First-principles data

zeta-Pu3Ga
functional: DFT-r2SCAN
Ga 4p orbital occupancy per atom: 1.8
occupied Ga 4p band centre relative to E_F: -1.33 eV

BaAu2GeTe2S2 [C2]
functional: r²SCAN+rVV10
Ge 4p orbital occupancy per atom: 2.3
Te 5s orbital occupancy per atom: 1.8
centroid of the occupied Te 5s PDOS (E_VBM = 0): -11.24 eV
Te 5p orbital occupancy per atom: 4.5
centroid of the occupied Te 5p PDOS (E_VBM = 0): -2.72 eV
S 3p orbital occupancy per atom: 4.8

CePdAs [P63/mmc]
functional: DFT-r2SCAN
Ce 5d orbital occupancy per atom: 1.9
occupied Ce 5d band centre relative to E_F: -3.29 eV
Ce 4f orbital occupancy per atom: 1.2
occupied Ce 4f band centre relative to E_F: -0.63 eV
Pd 4d orbital occupancy per atom: 9.3
occupied Pd 4d band centre relative to E_F: -3.71 eV

Hf3NbO [Pm-3m]
functional: DFT-r2SCAN
Hf 5d orbital occupancy per atom: 2.8
occupied Hf 5d band centre relative to E_F: -2.15 eV
Nb 4d orbital occupancy per atom: 4.3
occupied Nb 4d band centre relative to E_F: -1.62 eV
O 2p orbital occupancy per atom: 4.7
occupied O 2p band centre relative to E_F: -7.92 eV

FePt [Pmma]
functional: DFT-r2SCAN
Fe 3d orbital occupancy per atom: 6.5
occupied Fe 3d band centre relative to E_F: -3.51 eV
Pt 5d orbital occupancy per atom: 9.1
occupied Pt 5d band centre relative to E_F: -3.79 eV

CaPtInGa [Cmc21]
functional: DFT-r2SCAN
Ga 4s orbital occupancy per atom: 1.3
occupied Ga 4s band centre relative to E_F: -6.40 eV
Ga 4p orbital occupancy per atom: 2.4
occupied Ga 4p band centre relative to E_F: -2.99 eV

La2RuCu3Sn4 [P-4m2]
functional: DFT-r2SCAN
La 5d orbital occupancy per atom: 2.2
occupied La 5d band centre relative to E_F: -2.30 eV
La 4f orbital occupancy per atom: 0.2
occupied La 4f band centre relative to E_F: -1.61 eV
Ru 4d orbital occupancy per atom: 7.5
occupied Ru 4d band centre relative to E_F: -1.94 eV

La2Ag2Al3 [Cmcm]
functional: DFT-r2SCAN
La 5d orbital occupancy per atom: 2.2
occupied La 5d band centre relative to E_F: -1.74 eV
La 4f orbital occupancy per atom: 0.1
occupied La 4f band centre relative to E_F: -1.35 eV
Ag 4d orbital occupancy per atom: 9.7
occupied Ag 4d band centre relative to E_F: -5.06 eV

C13H8Co2MoO7 [P-1]
functional: r²SCAN+rVV10
C 2p orbital occupancy per atom: 2.5
centroid of the occupied C 2p PDOS (E_VBM = 0): -5.36 eV
O 2p orbital occupancy per atom: 4.4
centroid of the occupied O 2p PDOS (E_VBM = 0): -5.65 eV

SrRh4Ga6 [P-6m2]
functional: DFT-r2SCAN
Rh 4d orbital occupancy per atom: 8.5
occupied Rh 4d band centre relative to E_F: -2.44 eV
Ga 4s orbital occupancy per atom: 1.1
occupied Ga 4s band centre relative to E_F: -6.51 eV
Ga 4p orbital occupancy per atom: 2.0
occupied Ga 4p band centre relative to E_F: -3.51 eV

Pd5Cu3 [Fmmm]
functional: DFT-r2SCAN
Pd 4d orbital occupancy per atom: 9.4
occupied Pd 4d band centre relative to E_F: -2.62 eV
Cu 3d orbital occupancy per atom: 9.8
occupied Cu 3d band centre relative to E_F: -2.10 eV

ScHfPdPt [F-43m]
functional: DFT-r2SCAN
Sc 3d orbital occupancy per atom: 1.8
occupied Sc 3d band centre relative to E_F: -2.88 eV
Hf 5d orbital occupancy per atom: 2.9
occupied Hf 5d band centre relative to E_F: -3.07 eV
Pd 4d orbital occupancy per atom: 9.2
occupied Pd 4d band centre relative to E_F: -3.84 eV

Ca2RhIrSi2 [Ibam]
functional: DFT-r2SCAN
Rh 4d orbital occupancy per atom: 8.5
occupied Rh 4d band centre relative to E_F: -3.35 eV
Ir 5d orbital occupancy per atom: 8.2
occupied Ir 5d band centre relative to E_F: -3.73 eV
Si 3p orbital occupancy per atom: 3.3
occupied Si 3p band centre relative to E_F: -3.52 eV

MnGa2AlS6 [C2/c]
functional: DFT-r2SCAN
Mn 3d orbital occupancy per atom: 5.2
centroid of the occupied Mn 3d PDOS (E_VBM = 0): -3.27 eV
Ga 4s orbital occupancy per atom: 0.9
centroid of the occupied Ga 4s PDOS (E_VBM = 0): -8.23 eV
Ga 4p orbital occupancy per atom: 1.7
Al 3p orbital occupancy per atom: 1.7

C15H14N2O2S [P-1]
functional: r²SCAN+rVV10
N 2p orbital occupancy per atom: 3.5
centroid of the occupied N 2p PDOS (E_VBM = 0): -6.38 eV
S 3p orbital occupancy per atom: 4.4
centroid of the occupied S 3p PDOS (E_VBM = 0): -1.64 eV

ReNClF5 [P21/m]
functional: r²SCAN+rVV10
Re 5d orbital occupancy per atom: 3.8
centroid of the occupied Re 5d PDOS (E_VBM = 0): -5.12 eV
N 2p orbital occupancy per atom: 3.3
centroid of the occupied N 2p PDOS (E_VBM = 0): -4.00 eV
Cl 3p orbital occupancy per atom: 4.4
centroid of the occupied Cl 3p PDOS (E_VBM = 0): -2.81 eV

Mn2Pd8Sb [C2/m]
functional: DFT-r2SCAN
Mn 3d orbital occupancy per atom: 5.4
occupied Mn 3d band centre relative to E_F: -3.20 eV
Pd 4d orbital occupancy per atom: 9.4
occupied Pd 4d band centre relative to E_F: -2.83 eV
Sb 5s orbital occupancy per atom: 1.6
occupied Sb 5s band centre relative to E_F: -10.21 eV

BaTi3Nb4O17 [Cmcm]
functional: DFT-r2SCAN
O 2p orbital occupancy per atom: 4.9
centroid of the occupied O 2p PDOS (E_VBM = 0): -2.51 eV

MnBrCl [C2/m]
functional: r²SCAN+U+rVV10
Mn 3d orbital occupancy per atom: 5.2
centroid of the occupied Mn 3d PDOS (E_VBM = 0): -3.07 eV
Br 4p orbital occupancy per atom: 5.6
centroid of the occupied Br 4p PDOS (E_VBM = 0): -2.09 eV
Cl 3p orbital occupancy per atom: 5.6
centroid of the occupied Cl 3p PDOS (E_VBM = 0): -2.82 eV

Dy3WO6(BO3) [P63]
functional: DFT-r2SCAN
O 2p orbital occupancy per atom: 4.9
centroid of the occupied O 2p PDOS (E_VBM = 0): -2.10 eV

ordered Ca4Sb0.5As2.5 [I-4]
functional: r²SCAN+rVV10
Sb 5s orbital occupancy per atom: 1.8
occupied Sb 5s band centre relative to E_F: -8.38 eV
Sb 5p orbital occupancy per atom: 4.6
occupied Sb 5p band centre relative to E_F: -1.38 eV
As 4s orbital occupancy per atom: 1.8
occupied As 4s band centre relative to E_F: -9.42 eV

Ba3MgSn2 [Ibam]
functional: DFT-r2SCAN
Ba 5p orbital occupancy per atom: 6.0
centroid of the occupied Ba 5p PDOS (E_VBM = 0): -14.13 eV
Sn 5s orbital occupancy per atom: 1.7
centroid of the occupied Sn 5s PDOS (E_VBM = 0): -6.50 eV
Sn 5p orbital occupancy per atom: 4.4
centroid of the occupied Sn 5p PDOS (E_VBM = 0): -1.05 eV

zirconyl sulfate [Pnma]
functional: DFT-r2SCAN
Zr 4d orbital occupancy per atom: 1.8
centroid of the occupied Zr 4d PDOS (E_VBM = 0): -3.51 eV
S 3p orbital occupancy per atom: 1.2
centroid of the occupied S 3p PDOS (E_VBM = 0): -6.99 eV
O 2p orbital occupancy per atom: 4.9
centroid of the occupied O 2p PDOS (E_VBM = 0): -3.19 eV

Ba3RhZn2 [Pnma]
functional: DFT-r2SCAN
Ba 5p orbital occupancy per atom: 6.0
occupied Ba 5p band centre relative to E_F: -14.31 eV
Rh 4d orbital occupancy per atom: 9.0
occupied Rh 4d band centre relative to E_F: -1.98 eV
Zn 3d orbital occupancy per atom: 10
occupied Zn 3d band centre relative to E_F: -7.36 eV